DFT results

O interstitial in amorphous InGaZnO4 (cooling rate 270 K/ps) (charge -1, with O bonded to Ga at 1.97 Å, In at 2.15 Å, In at 2.16 Å, In at 2.36 Å) was studied in r²SCAN (remark: a learned potential made the glass), where its Bader charge q_Bader of that O equals -1.31 e.